Calculated properties

Within PBEsol, Al₄PN₃ [Cm, No. 8] (remark: doubtful: the gap is so narrow that the bands may be inverted) is found to have a hole conductivity effective mass (directional harmonic mean) of 0.387 m₀. Measurements on MoSrO3 (Pm-3m) find a = 3.975 Å (perovskite) and a density of 6.12 g/cm³ (perovskite, from unit-cell volume). Within PBEsol, cubic MoSrO₃ is found to have a lattice constant a of 3.949 angstrom, a ρ_calc of 6.243 g/cm^3 and a mean nearest-neighbor separation of 2.138 angstrom.